DFT results

According to HSE06, a neutral Ga vacancy in monoclinic La2NiGaO6 in C2/m (40-site supercell) (remark: doubtful) has a total magnetic moment per cell of 1 μB.
According to BEEF-vdW, the trigonal RuNi3Cu2 (11-20) surface in P3m1 (7.6 Å thin film) has a WF of 4.63 eV.
According to TM, the (111) surface of vacancy-ordered double perovskite K2TiCl6 in Fm-3m (11.2 Å film) (remark: doubtful: it includes the strain energy of another functional's geometry) has a surface energy σ of 0.10 J/m².
At the HSE06 level, the monoclinic B5P2AsSb2 (100) surface in C2 (3.8 Å thin film) (remark: doubtful) shows a WF of 4.65 eV.
At the LAK level, monoclinic Hf4Zr2CO2 in C2/m (remark: doubtful: it includes the strain energy of another functional's geometry) shows a formation energy referenced to the P-31m phases of Zr6CO2 and Hf6CO2 of -1.115 meV per atom.
At the r2SCAN+SOC level, the cubic Ir2ZnAl (110) surface in Fm-3m (6.3 Å thin film) shows a surface energy σ of 2.26 J/m².
At the r2SCAN level, a Se-for-Te substitution (next to 4 Zn) in trigonal MgCdZn2Te4 in P3m1 (1 of 16 replaced) shows a lattice parameter a of 4.423 Å, a cell length c of 14.68 Å, a ⟨d⟩ from the doped site to its 4 NNs of 2.555 Å and a relative variation of the volume per atom of -1.274 %.
According to PBEsol, a neutral Mo vacancy in cubic SrMoF6 in Fm-3m (32-atom supercell, referenced to the pure elements) has an E_form of 12.39 eV.
At the LDA level, the (100) surface of YZn2Ga2 in I4/mmm (6.1 Å film) shows a WF of 4.47 eV.
According to r2SCAN+rVV10, a neutral Sb vacancy (site 2 of 2) in rhombohedral InAl3As2Sb2 in R3m (32-atom supercell, referenced to the pure elements) has an E_form of 3.78 eV.
At the LDA level, a neutral Zn vacancy (site 2 of 2) in CaAu6Zn6 in C2/m (26-atom cell) shows a density of states within about 0.4 eV of the Fermi energy of 0.299 states/eV per atom.
At the HISS level, FeCo2Pt in I-4m2 shows a total magnetic moment per atom of 1.86 μB/atom.
At the PBEsol+D3(BJ) level, the orthorhombic GeS2 (010) surface in Fdd2 (20.7 Å thin film) shows a calculated direct gap Eg,dir of 1.602 eV.
According to PBEsol+D3, a Cl-for-Se substitution (site 2 of 5) in trigonal Ga4Al4Te3Se5 in P3m1 (1 of 20 replaced) (remark: doubtful: it includes the strain energy of another functional's geometry) has a substitution energy of 0.29 eV.
According to DD-r2SCANH, a neutral Sn vacancy in triclinic K2SnSe3 in P-1 (36-site supercell) has a calculated largest Eg near the Fermi energy of 3.097 eV and a calculated energy of the lowest unoccupied state relative to the highest occupied state of 3.097 eV.
According to HSE06, tetragonal CdZn2SeTe2 in I-4m2 has a calculated largest Eg near the Fermi energy of 1.720 eV and a calculated energy of the lowest unoccupied state relative to the highest occupied state of 1.720 eV.
At the optB86b-vdW level, a neutral Mo vacancy (next to 4 Se and 2 Te) in orthorhombic TaMoSe3Te in Pmm2 (24-atom supercell, referenced to the pure elements) (remark: doubtful: it includes the strain energy of another functional's geometry) shows an E_form of 2.64 eV.
According to MS1, Ti2NbIn in P4/mmm has a calculated VBM–CBM gap of 0.00 eV.
At the MS1 level, Cd4Se3Te in Pc shows a calculated largest Eg near the Fermi energy of 0.846 eV and a calculated energy of the lowest unoccupied state relative to the highest occupied state of 0.846 eV.
At the PBEsol level, a S-for-N substitution (site 4 of 4) in orthorhombic YSc6N7 in Immm (1 of 14 replaced) shows a density of states within about 0.4 eV of the Fermi energy of 0.084 states/eV per atom.
At the r2SCAN level, tetragonal Ta2RuNiSn2 in I-42d shows a bulk modulus B0 of 172 GPa.
At the PBEsol level, FeAuSb4 in P2/m shows a density of states within about 0.2 eV of the Fermi energy of 0.470 states/eV per atom, a Voigt–Reuss–Hill shear modulus of 45.39 GPa, a polycrystalline Young's modulus (Hill) of 117.8 GPa, a ν_VRH of 0.297, a polycrystalline P-wave velocity of 4.151 km/s and a polycrystalline transverse sound velocity of 2.230 km/s.
According to MS0, monoclinic Y4SbBi3 in P2/c (remark: doubtful) has a density of states within about 0.4 eV of the Fermi energy of 0.134 states/eV per atom.
At the TM level, a Ga-for-Sn substitution in hexagonal Hf6MnSn2 in P-62m (1 of 6 replaced) (remark: doubtful: it includes the strain energy of another functional's geometry) shows a substitution energy of 0.14 eV.
At the r2SCAN level, tetragonal CoNi4Cu in P4/mmm shows a bulk modulus B0 of 210 GPa.
At the PET-OMat-S (machine-learned potential) level, BaPtZn in P63/mmc shows a bulk modulus B0 of 50 GPa.
At the r2SCAN level, a (11-20)-cut slab of KPtF6 (film thickness ~7 Å) (remark: doubtful: the average over energy may be far from the value at the Fermi level itself, and can even change the other way) shows a density of states within about 0.2 eV of the Fermi energy of 1.618 states/eV per atom.
According to r2SCAN, the monoclinic Ag3O4 (010) surface in P21/c (9.2 Å thin film) has a density of states within about 0.2 eV of the Fermi energy of 0.577 states/eV per atom.
At the r2SCAN level, the (100) surface of Pt5Al in C2/m (22.9 Å film) shows a calculated VBM–CBM gap of 0.00 eV.
According to HSE06, Ta substituting for Ti in Ti2MoBi in P4/mmm (1 in 16) has a substitution energy of 0.65 eV.
According to rev-vdW-DF2, V substituting for Mo in a sheet of MoTe2 (1 in 12) has a WF of 5.01 eV.
According to PBEsol+DMFT, Cr2Se2ClI in Pmm2 has a largest screened d-shell local moment in the paramagnetic phase of 3.263 μB and a max. instantaneous d moment of 3.465 μB.